DFT-r2SCAN run on a-Zr₀.₇Lu₀.₃O₁.₈₅ in contact with GaN (remark: a learned potential made the glass) finished: insulator density = 6.382 g/cm³, insulator's optical permittivity = 4.242